Calculations on the (10-10) facet of Sr₃Te₂Se in P-3m1 (a half-occupied layer of SrSe termination above SrTe) with r²SCAN+rVV10 yield a displacement of surface strontium atoms away from the middle of the slab of -0.25 Å and a displacement of surface selenium atoms away from the middle of the slab of -0.26 Å.

With r²SCAN with HSE06 band edges, we obtain for a H interstitial in orthorhombic zinc monoantimonide (in the growth that favours it most) a defect formation energy at mid-gap of 1.58 eV.

Calculations on the (100) facet of ZrPtZn₅ in P4/mmm (ZrPtZn₂ termination above 3 Zn) with r2SCAN yield an electron work function of 4.44 eV.

Calculations on diffusion of interstitial H in rhombohedral lanthanum aluminium oxide (q=+1) with CCSD(T) embedded in RPA+ (remark: this method missed its lab check) yield an energy barrier for migration in three dimensions of 0.23 eV.